## orthorhombic CrSmO3, bands: r2scan
r2SCAN results
frontier d-band width W: 1.69 eV
maximum hopping amplitude t_max of the frontier d bands: 0.194 eV
frontier d-level spread: 0.05 eV